First-principles data

Compound; Symmetry; Functional; Result
Sr₆ZnIr₂O₁₂; C2/m; r2SCAN; "average atomic basin volume of strontium from Bader analysis 16.6 Å3; average atomic basin volume of zinc from Bader analysis 8.0 Å3; average atomic basin volume of iridium from Bader analysis 10.8 Å3; average atomic basin volume of oxygen from Bader analysis 13.6 Å3"
CoRhSn4; I4/mcm; r2SCAN; "minimum rhodium–tin bond distance d_min 2.78 Å; minimum cobalt–tin bond distance d_min 2.83 Å"